Crystal, Symmetry, Case, Theory, Ionisation energy [eV]
high-temperature germanium disulphide, -, "(0 0 1) slab, terminated by 3 S, with 2 S beneath, from the bulk band edges", r²SCAN+rVV10, 6.71
Ba3CaSn2, Ibam, "(010) surface, ending in Ba over Sn, from the bulk band edges", HSE06 hybrid DFT, 2.08